Q: What does DFT-r2SCAN give for yavapaiite-type BaHfP2O8 (-1.5% [001] uniaxial strain) (remark: without LO-TO splitting)?
A: The highest-frequency Γ mode without LO–TO splitting is 1202 cm^-1.

Task: estimate the DFT-r2SCAN result for Ge2Sn5Si (space group Cmm2) (-1.5% biaxial strain in the (001) plane) (remark: without LO-TO splitting).
Answer: highest-frequency Γ mode without LO–TO splitting 351 cm^-1